Calculated properties

Crystal & Case & Method & Remark & Bader charge of Si (ground state) [e] & Bader charge of Si (with the core hole, counting its charge) [e] \\
\hline
bare β-Si₃N₄ (0001) surface & surface Si atom (bonded to 3 N, and to O of the adsorbate; 0.2 Å below the adsorbate-free surface's top heavy atom) beside intact adsorbed Ti(OiPr)4, coverage 0.67 per nm² & r²SCAN on r²SCAN+rVV10 geometries & the surface is metastable, as it has a lower form & 3.08 & 3.04 \\
clean (001) face of TiSi₂ in the C54 structure & surface Si atom (bonded to 2 Si and 4 Ti, and to Si of the adsorbate; 0.1 Å above the adsorbate-free surface's top heavy atom) beside reacted SiMe2Cl2 (split into C2H6ClSi (on Si and Ti) and Cl (on Ti)), coverage 0.64 per nm² & r²SCAN on r²SCAN+rVV10 geometries & the thin slab distorts; the surface is metastable, as it has a lower form; other products may be lower & -0.29 & -1.24 \\